Computed values

LuAsO3 (R3m) by HSE06 => elastic stiffness coefficient c33 77.97 GPa, elastic stiffness coefficient c44 21.66 GPa, Hill-averaged Poisson ratio 0.355, polycrystalline longitudinal sound velocity 4.426 km/s, speed of sound (shear waves, polycrystal) 2.096 km/s, elastic Debye temperature θ_D 274.8 K